GGA-PBEsol run on rock salt InTe, -1.2% [111] uniaxial strain finished: electronic DOS in a window of about ±0.2 eV centered on the Fermi energy = 0.449 states/eV per atom, Fermi velocity averaged over the Fermi surface = 10.34 10⁵ m/s, energy relative to the unstrained structure = 0.598 meV per atom, tension-positive uniaxial stress = -0.463 GPa
HSE run on alpha-ThSi2-type CaSi2 finished: electronic DOS in a window of about ±0.2 eV centered on the Fermi energy = 0.220 states/eV per atom
BEEF-vdW run on CrNiSb2 [P63/mmc] (remark: not the ground state) finished: electronic DOS in a window of about ±0.2 eV centered on the Fermi energy = 0.664 states/eV per atom, spin polarization ratio near the Fermi energy = 6.48 %, maximum site-projected spin moment = 3.469 Bohr magnetons
AM05 run on Ag7Cu2 [P-31m] finished: electronic DOS in a window of about ±0.2 eV centered on the Fermi energy = 0.238 states/eV per atom
r²SCAN run on Sn4GeSiC2 [Pm] finished: electronic DOS in a window of about ±0.2 eV centered on the Fermi energy = 0.188 states/eV per atom
WC run on HgPb4Se5 [I4/mmm] finished: electronic DOS in a window of about ±0.2 eV centered on the Fermi energy = 0.072 states/eV per atom
HSE run on palladosilicide (Pd2Si), +1% (10-10) biaxial strain finished: electronic DOS in a window of about ±0.2 eV centered on the Fermi energy = 0.166 states/eV per atom, energy relative to the unstrained structure = 1.434 meV per atom, avg. in-plane stress (+ = tension) = 1.555 GPa
rev-vdW-DF2 run on MoPt2S6 [C2/m] finished: electronic DOS in a window of about ±0.2 eV centered on the Fermi energy = 0.385 states/eV per atom, spin polarization ratio near the Fermi energy = 24.26 %, maximum site-projected spin moment = 1.162 Bohr magnetons